DFT results

| Crystal | Case | Method | Remark | Result |
|---|---|---|---|---|
| clean W(110) surface | Zn atom (bonded to 4 W of the surface) of the adsorbed product of the step ZnEt* → Zn* + Et* (earlier: ZnEt2 dissociates at its bond to Et), coverage 0.88 per nm² | RPBE ΔSCF on r²SCAN+rVV10 geometries | its lab check passed, but had no case like this; its calibration, in a metal, may not carry over; the product may have lower forms | Zn 2p3/2 core-level binding energy relative to E$_{F}$ (calibrated against one experimental peak) 1021.11 eV |
| hydroxylated wurtzite ZnO(0001), with 5.6 bridging OH per nm² | surface Zn atom (bonded to 3 O; 1.4 Å below the adsorbate-free surface's top heavy atom) beside reacted SiH3(NiPr2) (split into C6H16NSi (on O) and H (on Zn)), coverage 0.92 per nm² | r²SCAN ΔSCF on r²SCAN+rVV10 geometries | its lab check passed, but had no case like this; the slab has an unscreened polarization field; the slab's own field lowers the top's lines by roughly 0.2 eV against the substrate's; its calibration, in a metal, may not carry over; other products may be lower | E$_{B}$(Zn 2p3/2) (adsorbate-free surface E$_{vac}$ = 0, calibrated to one experimental line) 1024.94 eV |